With r2SCAN-D4/SMD//B3LYP-D4, we obtain for the cleavage of the Ge–Se bond by HBr in water for the GeH2(OH)-SeGeH3 cluster model of GeSe (extra explicit H2O: 3, etchant: 1 mol/L, preassociated, pathway: direct, no adduct) (remark: this method missed its lab check; the vibrations don't confirm a saddle) a Gibbs energy of the transition state relative to the separated reactants (Ge-Br forms and Ge-Se breaks, 25 °C) of 66.8 kJ/mol.
With ωB97M-V/SMD//B3LYP-D4, we obtain for the Zr(OH)3-NH2 + H3O⁺ acid hydrolysis reaction (aq, Zr–N cleavage, cluster model of oxidized Zr nitride surface) (explicit solvation by 3 extra waters, 1 molar etchant, hydrolytic mechanism) (remark: this method missed its lab check; includes the metal's uptake of water; the metal may hold too few waters) a Gibbs energy of the transition state relative to the separated reactants (Zr-N breaks and H transfer, 25 °C) of -78.5 kJ/mol and a Gibbs energy of the product complex relative to the separated reactants (25 °C) of -134.2 kJ/mol.
Calculations on the aqueous oxidation of the Ge-H bond in GeH3-H by H2O2 with HF (extra explicit H2O: 3, etchant: 1 M and preassociated, oxidation: single-step) with ωB97M-V/C-PCM//B3LYP-D4 (remark: this method missed its lab check; probably too high, as this functional overestimates saddles with a long O-O bond) yield a Gibbs energy of the transition state relative to the separated reactants (Ge-O forms, H-O forms, Ge-H breaks and O-O breaks, 25 °C) of 162.1 kJ/mol.